First-principles data

Formula; Case; Functional; Remark; 1D effective phonon energy ħΩ, charge +2, +2/+1 CCD [meV]; Franck–Condon shift dFC in charge state +1, from the geometry of charge state +2 [eV]; S (q = +1, from the q = +2 geometry); 1D effective phonon energy ħΩ, charge +1, +2/+1 CCD [meV]; Spectral width of the emission at T = 0 K (e⁻ capture, initial q = +2) [eV]
m-HfO2; Rh(Hf) center, spin state with total moment 3 μB for defect charge +2 and 2 μB for defect charge +1; DFT-HSE06; "the same atoms are lower as another defect; the spin is unsure; such values missed their lab check"; 26; 1.15; 33; 30; 0.52